Computed values

| compound | symmetry | system | functional | remark | hole mass (harmonic mean over directions) [m_e] |
|---|---|---|---|---|---|
| CaCdSbI | Pmm2 | at 1 GPa | PBE | doubtful | 1.987 |